First-principles data

[DFT-PBEsol] alpha-cristobalite SiO₂ (101) surface carrying 4.9 × 10¹⁴ single silanols/cm², band of the bend of OH bonded to Hf (one mode per cell) at the reacting site after the step Hf-O-H* + SiH(NMe2)3 → Hf-O-SiH(NMe2)2* + HNMe2 (earlier: HfCl4 binds at O-H and loses Cl as HCl, then H2O replaces the grafted group's Cl with OH, releasing HCl (three times)), lateral cell size 1.6 nm² (remark: not checked against measurements; the product may have lower forms; less sure, as it couples to atoms that were held; rough, from few k-points): integrated IR absorption intensity per cell, summed over both in-plane polarisations = 420 km/mol